DFT results

| compound | symmetry | case | theory | remark | result |
|---|---|---|---|---|---|
| reaction TaOCl$_{3}$(g) + e⁻ → TaOCl$_{2}$⁺(g) + Cl⁻(g) + e⁻ | - | - | r²SCAN-D4//ωB97X-D3(BJ) | not checked against measurements | reaction threshold energy from thermochemistry at 0 K 10.00 eV |
| amorphous Al2O3 between TiN(001) electrodes with 5.2 more O per nm² | - | O atom (bonded to 2 Al at 1.82 to 2.02 Å and 1 Ti at 1.86 Å; bonded to the added Al; 2.0 Å into the amorphous Al2O3 from the electrode's outer plane) at Al on Ti's site (2.0 Å into the amorphous Al2O3 from the electrode's outer plane) in a stack | PBEsol ΔSCF on r²SCAN geometries | atoms' shifts narrowly missed their lab check; one small model of the interface; the stack has a lower, rebuilt form; includes a wider rearrangement of the stack; atoms move off their sites; the shift's zero is unsure by a few tenths of an eV | ΔE$_{B}$(O 1s) relative to the mean E$_{B}$ 3 to 5.5 Å from the metal in amorphous Al$_{2}$O$_{3}$ without the defect -0.44 eV; initial-state O 1s binding-energy shift with respect to the mean peak position 3–5.5 Å from the metal in amorphous Al$_{2}$O$_{3}$ without the defect 0.39 eV; screening part of the O 1s XPS chemical shift, measured from the mean line position 3–5.5 Å away from the metal in amorphous Al$_{2}$O$_{3}$ with the defect absent -0.83 eV |
| CCCC(ads) → CCC(ads) + C(ads) on Ru(10$\bar{1}$5) | - | - | harmonic transition-state theory on RPBE//rev-vdW-DF2 | - | log10 of the forward rate coefficient in s⁻¹ at 200 °C 2.3; log10 of the forward rate coefficient in s⁻¹ at 300 °C 4.2; log10 of the forward rate coefficient in s⁻¹ at 400 °C 5.6; common logarithm of the rate constant of the back reaction in s⁻¹ per site, at 300 °C and unit coverages 2.6 |
| gaseous FeH2 | - | name: iron dihydride | ωB97M-V//ωB97X-D3(BJ) | - | GS spin multiplicity 5 |
| monolayer of SnTe isostructural with SnS | - | in a form with no polar shift, on the polar form's lattice | DFT-r2SCAN | not checked against measurements | energy difference ΔE relative to the polar phase 39.21 meV per 4-atom cell |
| the gas-phase dissociative ionization e⁻ + GeCl2I → GeClI⁺ + Cl + 2 e⁻ | - | - | ωB97M-V//ωB97X-D3(BJ) | not checked against measurements | reaction threshold energy from thermochemistry at 0 K 11.50 eV |
| α-quartz SiO$_{2}$(0001) slab at a geminal hydroxyl coverage of 9.7 OH/nm² | - | etch step (*O)2Si(OH)2 + H2O(g) + H2O(g) → (*O)Si(OH)3 + *OH + H2O(g) (H2O breaking the Si-O back bond, with a second H2O as the proton's relay), 1.44 nm² surface cell | transition-state theory on HSE06-D3(BJ)//r²SCAN+rVV10 | r2SCAN+rVV10 missed its lab check on barriers | log10(k/s⁻¹) for barrier crossing from the adsorbed state at 25 °C -23.9; log10(k/s⁻¹) for barrier crossing from the adsorbed state at 250 °C -8.7; log10(k/s⁻¹) for barrier crossing from the adsorbed state at 600 °C -0.5 |
| reaction Co(Me-amd)2* + H* → Co(Me-amd)* + HMe-amd* on Si-terminated CoSi2(111) | - | HMe-amd: N,N'-dimethylacetamidine, Me-amd: N,N'-dimethylacetamidinate | optB88-vdW//rev-vdW-DF2 | this method puts whole depositions too far uphill | reaction energy with each species adsorbed separately -0.70 eV |
| amorphous TiO$_{2}$ film surface with an areal OH density of 4.1/nm² | - | Mo(CO)6 adsorbed, 1.46 nm² supercell | ωB97M-V//r²SCAN+rVV10 | not checked against measurements; one patch of a glass that a learned potential made | non-dissociative adsorption energy (negative if bound) -0.74 eV |
| t-ZrO$_{2}$ | - | $\mathrm{Li_{i}}$, μ$_{i}$ = μ$_{i}$(pure element) for every species | DFT-HSE06 | a lower state may be missing; not checked against measurements | ΔH$_{f}$ (E$_{F}$ = E$_{VBM}$ + E$_{g}$/2) -0.96 eV; defect charge state q (E$_{F}$ at midgap) 1 e; defect formation energy of the +1 charge state for E$_{F}$ at the valence band edge -3.83 eV; defect formation energy of the 0 charge state for E$_{F}$ at the valence band edge 1.88 eV |
| the gas-phase reaction Si(vinyl)Cl3 → SiCl3 + vinyl | - | - | a collision-limit estimate on PBE0-D3(BJ) | not checked against measurements | upper-limit estimate of log10(k$_{∞}$ / s⁻¹) at T = 200 °C -25.2; upper-limit estimate of log10(k$_{∞}$ / s⁻¹) at T = 300 °C -17.5; upper-limit estimate of log10(k$_{∞}$ / s⁻¹) at T = 400 °C -12.0 |
| adsorbed Al(Me-amd)(CH$_{3}$)$_{2}$ on Al$_{3}$Sc(111) with Al/Sc termination | - | Me-amd: N,N'-dimethylacetamidinate | rev-vdW-DF2 | this method missed its lab check on binding energies | harmonic Gibbs free energy of adsorption at 10 Pa and 200 °C 0.36 eV; harmonic Gibbs free energy of adsorption at 10 Pa and 300 °C 0.69 eV; harmonic Gibbs free energy of adsorption at 10 Pa and 400 °C 1.03 eV |
| the aqueous reaction HF + GeH3(GeH3) → GeH2F(GeH3) + H2 | - | undissociated molecules at 1 mol/L in pure water, no explicit solvent | r²SCAN-D4/SMD//B3LYP-D4 | checked against only a few measurements; the continuum hydrates HF too weakly | reaction free energy at 25 °C -34.0 kJ/mol |
| amorphous In-Ga-Zn oxide (In:Ga:Zn = 4:1:1) | - | Zn atom (bonded to 3 O at 1.90 to 1.92 Å), defect-free, quenched sample 2 | r²SCAN with semicore states | such values missed their lab check; a learned potential made the glass | ⁶⁷Zn quadrupolar coupling constant C_Q 53.0 MHz |
| H_i in a-In-Ga-O (In:Ga = 2:1) | - | - | HISS | a learned potential made the glass; leaves out levels buried in the valence band | σ of the occupied KS level of H over sites, charge -1 0.19 eV |
| Si(111), with one OH on each top Si atom | - | etch step (*Si)3Si(OH) + HCl(g) → (*Si)3SiCl + H2O(g) (HCl replacing OH), 1.15 nm² cell | RPBE//r²SCAN+rVV10 | r2SCAN+rVV10 missed its lab check on barriers; a higher saddle may lie on the way; a lower path may exist; the saddle covers only a later part of the step; the saddle covers only part of the step | reverse activation energy relative to the adsorbed products 0.61 eV |
| the Σ21 (4-21)[11-2] symmetric tilt grain boundary in fluorite NiSi2 | - | - | RPBE | not checked against measurements | work of separation per unit area 1.27 J m-2 |
| ScAl$_{7}$N$_{8}$ | Cm, monoclinic | $\mathrm{Cl_{i}}$, alloy with an ordered atomic arrangement | DFT-HSE06 | a lower state may be missing; not converged with the cell's size; this method missed its lab check on levels | ZPL position for hole capture by a center of charge -1 2.89 eV; relaxation energy for hole capture in charge state -1 1.04 eV; average vibrational quantum for hole capture by a center of charge -1 68 meV; Huang–Rhys factor (lower bound) for hole capture in the -1 charge state 15.3; classical hole capture barrier (q = -1) 0.81 eV; vertical emission energy for radiative hole capture by the -1 state 1.84 eV |
| an O vacancy near the interface of amorphous HfO2 on amorphous In3GaZn2O8 | - | 2.0 Å into the amorphous HfO2 from interface 1, total charge +1, reaction: H in the O vacancy → the vacancy + H on a nearby anion | HSE06 + transition-state theory with a kT/h prefactor | one path at one site in one model; the products have a lower arrangement; not checked against measurements | decadic logarithm of the ZPVE-corrected rate constant of the reverse reaction in s⁻¹ at 125 °C 9.3; decadic logarithm of the ZPVE-corrected rate constant of the reverse reaction in s⁻¹ at 400 °C 11.0 |
| Ta$_{2}$N | P$\bar{3}$m1, trigonal | random substitution of nitrogen by boron, 12.1 defects per 100 lattice sites, i.e. 36% of the N sublattice | DFT-PBEsol | - | root mean square deviation (RMSD) of atomic positions from the lattice sites 0.03 Å; largest principal strain against the perfect crystal at equal volume (in any cell, uncertain by up to 2 points) 0.8 % |
| 4H-SiC | P6$_{3}$mc, hexagonal | $\mathrm{B_{C}}$, 1×10²⁰ neutral defects per cm³ on C k sites of the 4H polytype, 1 unpaired electron each | HSE06 (partly with r²SCAN force constants) + T-matrix and Boltzmann transport | the same calculation in r2SCAN missed its lab check; leaves out scattering by the defect's spin or reorientation; rough, as its electronic state depends on the k-points; the force constants are rough | mean phonon-defect scattering rate τ⁻¹ at 2 THz from the force-constant perturbation V$_{K}$ alone 1.6 ns⁻¹; mean phonon-defect scattering rate τ⁻¹ at 3 THz from the force-constant perturbation V$_{K}$ alone 10 ns⁻¹; mean phonon-defect scattering rate τ⁻¹ at 4 THz from the force-constant perturbation V$_{K}$ alone 50 ns⁻¹; mean phonon-defect scattering rate τ⁻¹ at 6 THz from the force-constant perturbation V$_{K}$ alone 170 ns⁻¹; mean phonon-defect scattering rate τ⁻¹ at 8 THz from the force-constant perturbation V$_{K}$ alone 110 ns⁻¹; mean phonon-defect scattering rate τ⁻¹ at 12 THz from the force-constant perturbation V$_{K}$ alone 80 ns⁻¹ |
| amorphous multicomponent oxide with In, Ga and Zn cations in a mole ratio of 10:1:1 | - | O atom (bonded to 3 In; to 4 In without the defect; 3.80 Å from the defect) at an O vacancy (charge +2; the missing O was bonded to 3 In; nearest metals In at 2.3 Å, In at 2.3 Å, In at 2.5 Å, In at 3.1 Å and In at 3.2 Å) | DFT-r2SCAN | not checked against measurements; a learned potential made the glass; without the cell's charged background, about 0.2 eV higher per unit of positive charge; with the core hole its sign may differ | initial-state O 1s binding energy relative to the average for oxygen in the defect-free film -0.14 eV; change in the atom's initial-state O 1s binding energy on introducing the defect -0.19 eV |
| InGaZnO$_{4}$ with an amorphous structure | - | one H2 molecule | r²SCAN on r²SCAN+rVV10 geometries | not checked against measurements; a learned potential made the glass; for the intact gas, which may also react with the glass; in some cells the energy may include a settling of the glass, or a lower path may be missing, or the gas reacts beyond the saddle | median migration energy E$_{m}$ of 5 model cells (deepest site to the peak of the lowest-barrier path across the glass) 1.57 eV |
| gaseous IrO2(OH) | - | name: hydroxodioxoiridium | B2GP-PLYP-D3(BJ)//ωB97X-D3(BJ) | not checked against measurements; the double hybrid and the other functionals disagree; spin-contaminated | first vertical ionization energy 11.85 eV; adiabatic ionization potential 10.95 eV |
| amorphous multicomponent oxide with In, Ga and Zn cations in a mole ratio of 1:3:6 | - | O atom (neighbours Ga at 1.82 Å (which has 4 O), Zn at 1.97 Å (5 O), In at 2.03 Å (6 O)), quenched structure 4, no defects | DFT-r2SCAN | not checked against measurements; a learned potential made the glass | initial-state O 1s binding energy relative to the average for oxygen in the defect-free film -0.30 eV |
| aqueous equilibrium [Co(H2O)6]²⁺ + C2H4O7P2⁴⁻ ⇌ [Co(C2H4O7P2)(H2O)4]²⁻ + 2 H2O | - | ligand, in any protonation state: 1-hydroxyethane-1,1-diphosphonate | r²SCAN-D4/SMD//B3LYP-D4 with no outer waters | the same calculation in ωB97M-V/SMD missed its lab check; the method's mean absolute error on like measurements is 8.8 log units | binding constant expressed as log10 K at 25 °C 30.4 |
| aqueous [TaF4(OH)(H2O)] | - | octahedral, singlet | ωB97M-V/SMD//B3LYP-D4 with no outer waters | - | highest occupied orbital eigenvalue ε$_{H}$ -12.586 eV; lowest unoccupied molecular orbital (LUMO) energy (state may be diffuse) 0.750 eV; solvation energy from a continuum solvent model -86.1 kJ/mol; total dipole moment 2.38 D |
| sp²-hybridized amorphous BN | - | one NH3 molecule | transition-state theory on PBE0-D3(BJ) on r²SCAN+rVV10 geometries | not checked against measurements; the glass is a bond-switching model; may hold only below about 10^-11 Pa; for the intact gas, which may also react with the glass; uncertain by an order of magnitude or more; a real film may be far more permeable; in some cells a lower path may be missing, or the barrier is only a lower bound for its path, or one of the path's saddles is unconfirmed, so the barrier may be too low | log10 of the permeation coefficient in mol/(m·s·Pa) (low-pressure limit, 25 °C, median of 5 cells) -57.7 |
| t-phase HfO$_{2}$ (space group P42/nmc) with 6.25 cation% Sn | - | in-plane cell vectors of the polar phase's (001) plane scaled by -2% biaxial strain, own orientation of lowest energy, one special quasi-random Hf$_{30}$Sn$_{2}$O$_{64}$ cell | HSE06 on r²SCAN+rVV10 geometries | not checked against measurements; the tetragonal cell is distorted, and is tetragonal only on average | theoretical energy gap (counting any defect levels) 6.07 eV |
| R3m InGaZnO$_{4}$ with 25% of the In atoms replaced by Ce (3.1×10²¹ cm⁻³) | - | Ga and Zn on separate crystal planes, periodically arranged neutral dopants, cell fixed to the undoped r2SCAN one, spin-orbit interaction omitted | TASK on r²SCAN geometries | the same calculation in HSE06 missed its lab check; dopant states pin the Fermi level, so the carrier count is an estimate | theoretical doping-induced band gap change between the host-like band edges 0.282 eV |
| cleavage of free PCl$_{2}$(SH)⁺ into PCl(SH) and Cl with the charge retained on the Cl fragment | - | - | ωB97M-V//ωB97X-D3(BJ) | not checked against measurements | D(0 K) 7.01 eV |
| Lu-substituted polar orthorhombic HfO$_{2}$ with Lu on 12.5% of cation sites and 3.12% of the O sites vacant to compensate it | - | unstressed, one Hf$_{28}$Lu$_{4}$O$_{62}$ special quasi-random structure, single-domain, long axis labelled 1, positive 3 along the polarization relative to the fluorite parent phase | DFT-r2SCAN | not checked against measurements | 33 component of the piezoelectric strain tensor d -0.6 pm/V; 31 component of the piezoelectric strain tensor d 0.0 pm/V; 32 component of the piezoelectric strain tensor d -2.4 pm/V; 15 component of the piezoelectric strain tensor d 1.6 pm/V; 24 component of the piezoelectric strain tensor d 8.1 pm/V; effective piezoelectric coefficient d33,f of a clamped film along c -1.41 pm/V |